Q: What does r2SCAN+rVV10 give for monoclinic TaGa2Te5 (P21/c, monoclinic)?
A: The heat of formation is -0.37 eV/atom.